DFT results

compound  symmetry  method  result
Ba(VO)2(PO4)2  P21/c  r2SCAN+U  effective mass of electrons at an angle of 17° to [101] 15 m0; electron m* (∥ b) 24 m0
Li2Pb2CuB4O10  C2/c  r2SCAN  magnitude of the spin contribution to the copper magnetic moment in the presence of SOC 0.68 Bohr magnetons